Compound	Symmetry	Case	Method	Remark	Result
TiRu$_6$Al$_5$	I4/mmm	neutral ruthenium vacancy (V$_{Ru}$) (next to 6 Al and 2 Ti), 24-atom simulation cell, with respect to the elemental phases	vdW-DF-cx	doubtful: it includes the strain energy of another functional's geometry	ΔE$_f$ 1.7 eV
SrZn$_3$Ga	I4mm	-	r2SCAN+SOC	-	DOS near E$_F$ (about ±0.4 eV) 0.411 states/eV per atom
BaCaNi	P21/m	-	r²SCAN	-	length of lattice vector a 6.131 Å; b-axis length 4.196 Å; lattice constant c 8.369 Å; ρ$_{calc}$ 3.702 g/cm3; mean NN distance 2.821 Å; cell angle beta (conventional cell) 100.3 degrees
CsAu$_3$S$_2$	P-3m1	neutral antisite gold on the sulfur sublattice (Au$_{S}$), 36-atom host supercell	PBEsol	-	theoretical widest band gap in the vicinity of the Fermi level 1.158 eV; theoretical gap between the highest occupied and lowest unoccupied levels 0.000 eV
ordered Sn$_{0.2}$Ge$_{0.8}$S$_{0.4}$Se$_{0.6}$	R3m	(11-20)-oriented surface, thickness t = 5.9 Å	PBEsol	doubtful: the cells may differ in a second way, such as a distortion that only some of them made, so their differences needn't come from the stated change	E$_{vac}$ − E$_{VBM}$ 4.7 eV
MnCo$_4$Ni$_4$	I4/mmm	(100)-oriented surface, thickness t = 11.1 Å	r²SCAN	-	surface formation energy 2.5 J/m^2
MnPtCu$_2$	P4/mmm	zinc-on-platinum substitution (Zn$_{Pt}$), 1 in every 8 substituted	PBEsol	-	energy of substitution 1.2 eV
K$_2$H$_2$AlOF$_5$	Cmcm	zinc-on-aluminum substitution (Zn$_{Al}$), 1 in every 4 substituted	PBEsol	-	total magnetization of the cell 1 Bohr magnetons; maximum local spin moment 0.208 Bohr magnetons
Mg$_6$Pd$_5$Sn	Immm	(010)-oriented surface, thickness t = 10.0 Å	HISS	-	DOS near E$_F$ (about ±0.2 eV) 0.291 states/eV per atom
Fr2KCdF6	I4/m	S substituting for F (site 1 of 2), 1 in 18	r²SCAN	-	energy of substitution 4.2 eV
Ba$_3$CaMg	Cmcm	-	PET-MAD-S 1.6 (machine-learned potential)	-	formation energy per atom 0.0 eV per atom
NdFe4P12	Im-3	neutral C interstitial, 34-atom cell, from the pure elements	PBEsol	-	ΔE$_f$ 2.6 eV